## BiAsN2F2 [C2/c]
GLLB-SC results
calculated minimum direct band gap: 3.806 eV

## HfO₄Si [I4₁/amd]
HSE06@PBE results
calculated minimum direct band gap: 7.721 eV